{"formula": "ordered GeS0.25Se0.25Te0.5", "sg": "Pm", "xc": "rev-vdW-DF2", "cell volume per atom [Å^3/atom]": 25}